DFT results

Within r²SCAN, rhombohedral C4 Mo1 Sc2 V1 in #166 is found to have a heat of formation of -0.54 eV per atom. orthorhombic Al1 Nd2 O3 in #71 was studied in PBEsol, where its heat of formation equals -2.64 eV per atom.